Calculated properties

| compound | space group | theory | remark | Ag2B–Ag2C mixing energy (Fm-3m endmembers as reference) [meV atom⁻¹] |
|---|---|---|---|---|
| Ag8BC3 | Pm-3m, cubic | r2SCAN meta-GGA | doubtful: the cell and its end members may not have kept one structure | -1.300 |
| Ag4BC | P4/mmm, tetragonal | RPA@r2SCAN | doubtful: the cell and its end members may not have kept one structure | -2.494 |